{"compound": "Cs2RuI6", "space_group": "Fm-3m", "system": "on the lattice of Rb2RuI6", "method": "MS2", "calculated band-gap energy [eV]": 0.00}
{"compound": "MnCl2 (manganese chloride)", "space_group": "No. 125", "method": "LDA", "net spin moment [μ_B/atom]": 0.00}
{"compound": "YLuH2O2S2", "space_group": "Pm", "system": "+1.2% biaxial strain in the (001) plane", "method": "DSH", "calculated minimum vertical band gap [eV]": 5.005, "median ħω of optical transitions [eV]": 8.932}
{"compound": "YSi2 (yttrium disilicide)", "space_group": "No. 12", "method": "HSE06", "transverse sound velocity vt of the polycrystalline aggregate [km s⁻¹]": 3.894, "Debye temperature from elastic constants [K]": 476.3}